LiF (100), ligand transfer F* + HBr → Br* + HF, which hands Br to a top Li atom (originally bonded to 5 F), 1.18 nm² cell by r²SCAN+rVV10 (remark: the saddle may be that of another motion) → Br-Li separation at the saddle point (bond formed in the reaction) 2.73 angstrom, H-F separation at the saddle point (bond formed in the reaction) 1.00 angstrom, H-Br separation at the saddle point (bond broken in the reaction) 1.88 angstrom, F-Li separation at the saddle point (bond broken in the reaction) 3.42 angstrom, lower bound on the barrier's imaginary frequency along the reaction coordinate at the transition state 79 cm⁻¹